Calculated properties

Q: What does r2SCAN meta-GGA give for MgIn$_{4}$Ga$_{4}$ [I4/mmm]?
A: The intensity reflection coefficient at 450 nm is 91 %, the intensity reflection coefficient at 550 nm is 90 %, the intensity reflection coefficient at 633 nm is 90 % and the intensity reflection coefficient at 650 nm is 90 %.

Task: estimate the r2SCAN meta-GGA result for La2CoInSn [P4/mmm].
Answer: Sn 5p PDOS at E$_{F}$ (states/eV/Sn atom) 0.79

Q: What does r2SCAN meta-GGA give for NaPtNpO$_{6}$ [P$\bar{3}$1c]?
A: The volume is 14 Å^3/atom.

Q: What does r2SCAN meta-GGA give for Sr$_{3}$Ga$_{9}$Al$_{2}$ [Immm]?
A: The avg. Bader charge (Sr) is 1.30 e, the avg. Bader charge (Ga) is -0.53 e and the avg. Bader charge (Al) is 0.46 e.

Q: What does r2SCAN meta-GGA give for wurtz-stannite Li$_{2}$CdSiS$_{4}$?
A: The V$_{zz}$(Li) is 0.043 ×10²¹ V/m², the electric field gradient asymmetry η at the lithium nucleus is 0.69, the absolute value of the nuclear quadrupole coupling constant of lithium is 0.042 MHz, the highest zero-field quadrupole resonance frequency of the Li nuclei is 0.023 MHz, the V$_{zz}$(Cd) is 2.64 ×10²¹ V/m² and the electric field gradient asymmetry η at the cadmium nucleus is 0.05.

Task: estimate the GW (G0W0@r²SCAN) result for zinc(II) sulfate (ZnSO$_{4}$) [F$\bar{4}$3m].
Answer: theoretical energy band gap 8.7 eV

Q: What does r2SCAN meta-GGA give for BaPdAgAu [R3m]?
A: The ρ × λ (worst axis) is 38.7 ×10⁻¹⁶ Ω m².

Task: estimate the r2SCAN meta-GGA result for Ba$_{2}$CoIrGa$_{6}$ [R$\bar{3}$m].
Answer: σ$_{abs}$/V for a small spherical nanoparticle in water at λ = 400–700 nm 12 μm²/μm³ and σ$_{abs}$/V for a small spherical nanoparticle in water at λ = 700–1350 nm 4.1 μm²/μm³

Task: estimate the r2SCAN meta-GGA result for Fe$_{6}$IrGe [P4/mmm].
Answer: Re(ε) at 633 nm -6.9 and imaginary permittivity ε″ at 633 nm 23

Q: What does r²SCAN+rVV10 give for YVSeS$_{3}$ [P$\bar{1}$]?
A: The conduction-band effective mass along b is 1.2 m_0, the effective mass of electrons at an angle of 2° to the normal of the (100) plane is 2.6 m_0 and the conduction-band effective mass normal to the (001) plane is 39 m_0.

Q: What does r²SCAN+rVV10 give for KCeRhS$_{3}$ [P2$_{1}$/m]?
A: The volume is 25 Å^3/atom.

Task: estimate the r²SCAN+U result for Mg3FeO4 [Fmmm].
Answer: formation energy relative to the convex hull 14 meV per atom and volumetric mass density 4.18 g/cm^3